Computed values

Compound, Symmetry, Case, Method, Remark, "Near-Fermi-level density of states (DOS, window half-width ≈ 0.4 eV) [states/eV per atom]"
Pt4Ni4Ge3Si5, Pm, -, RPBE, -, 0.287
Ag11CuSn4, "Pm, monoclinic", (001)-plane biaxial strain: -3%, PBE, "doubtful: the k-mesh, or the interpolation on it, may be too coarse", 0.257